DFT results

r²SCAN ΔSCF on r²SCAN+rVV10 geometries predicts that a surface Cu atom (bonded to 9 Cu, and to Cl of the adsorbate; 0.1 Å above the adsorbate-free surface's top heavy atom; one of 6 alike) beside the adsorbed product of the step SiH2Cl* → SiH2* + Cl* (earlier: SiH2Cl2 dissociates at its bond to Cl) on bare Cu(111) surface (surface coverage 1.14 nm⁻²) (remark: its lab check passed, but had no case like this; the product may have lower forms) has a core-level Cu 2p3/2 binding energy (from the Fermi level, calibrated to one measured line) of 932.55 eV, a core-level Cu 2p3/2 binding-energy shift (relative to the substrate's own line) of -0.26 eV, an initial-state part of the Cu 2p3/2 shift (relative to the substrate's own line) of -0.39 eV and a final-state (screening) part of the Cu 2p3/2 shift (relative to the substrate's own line) of 0.13 eV.

r²SCAN+rVV10//rev-vdW-DF2 predicts that Al(C₂H₅)₃ on NiAl(110) with mixed Al/Ni termination and an iPr-amd precoverage of 1.2 per nm² (1.64 nm² cell, iPr-amd: N,N'-diisopropylacetamidinate) (remark: the same calculation in rev-vdW-DF2 missed its lab check on clean surfaces; the layer rearranges into a higher form than its reference, and a lower one may exist) has an adsorption energy (negative if bound) of -0.90 eV.

RPBE ΔSCF on r²SCAN+rVV10 geometries predicts that a C atom (bonded to H and 2 C; one of 4 alike) of intact adsorbed benzotriazole on bare CoSi2(111), ending in a Si-Co-Si trilayer (coverage 0.91 per nm²) (remark: not checked against measurements) has a core-level C 1s binding-energy shift (relative to C bonded to H and 2 C in gaseous benzotriazole, a mean over 4 such atoms, after adding the adsorbate-free surface's work function) of -0.88 eV.

LAK on r²SCAN geometries gives an O atom (bonded to 1 In and 2 Ga; 3.87 Å from the defect) at an O vacancy holding one H (charge +1; as H on metal; the missing O was bonded to 3 Ga; nearest metals Ga at 1.7 Å, Ga at 1.9 Å, Ga at 2.2 Å, In at 3.2 Å and Ga at 3.7 Å) in amorphous ternary oxide containing indium and gallium in a mole ratio of 1 to 2 (remark: such values missed their lab check; a learned potential made the glass; includes a lasting rearrangement of the glass) a quadrupole coupling C_Q of ¹⁷O of 4.95 MHz.

transition-state theory with Eckart tunneling on PBE0-D3(BJ)//ωB97X-D3(BJ) predicts that the gas-phase abstraction Cu(P(CH3)3)(acac) + CH3 → Cu(P(CH2)(CH3)2)(acac) + CH4 (acac: acetylacetonate) (remark: not checked against measurements) has a log10 of the rate constant in cm³ molecule⁻¹ s⁻¹ (100 °C, high-pressure limit) of -17.2, a log10 of the rate constant in cm³ molecule⁻¹ s⁻¹ (200 °C, high-pressure limit) of -16.5, a log10 of the rate constant in cm³ molecule⁻¹ s⁻¹ (300 °C, high-pressure limit) of -16.0 and a log10 of the rate constant in cm³ molecule⁻¹ s⁻¹ (400 °C, high-pressure limit) of -15.6.

ωB97M-V/SMD//B3LYP-D4 predicts that the third transition state in the aqueous cleavage of the Si-N bond of SiF2-NH in the ring SiF2NH(SiH2NH)3 (a cluster model of silicon nitride) by F⁻ (3 further explicit waters, etchant at 1 mol/L, associative path; at this point: Si-F forms) has a Si-N Wiberg bond order (bond to the leaving group) of 0.47, an intrinsic atomic orbital charge on the central Si of 1.87 e, an intrinsic atomic orbital charge on the leaving N of -0.93 e and a Si-F Wiberg bond order (forming bond) of 0.15.

r²SCAN gives Ta on the Ni site (Ta_Ni) in intermetallic Ni₂Al₃ (P-3m1, No. 164) (rich limits from the elemental reference phases or the onset of spontaneous vacancy formation, neglecting secondary compound phases) (remark: not checked against measurements; may not be converged with the cell's size) a solution energy (Ni-rich, Ta from bulk Ta) of 4.12 eV and a solution energy (Al-rich, Ta from bulk Ta) of 2.53 eV.

HSE06 ΔSCF on r²SCAN+rVV10 geometries predicts that a Cl atom (in Cl4Ta; bonded to Ta, and to Hf of the surface; one of 2 alike) of reacted TaCl5 (split into Cl4Ta (on Hf and O) and Cl (on Hf)) on clean monoclinic HfO₂(001) surface (surface coverage 0.95 nm⁻²) (remark: not checked against measurements; the surface is metastable, as it has a lower form; other products may be lower) has a core-level Cl 2p3/2 binding-energy shift (relative to Cl bonded to Ta in gaseous TaCl5, a mean over 5 such atoms) of -1.31 eV.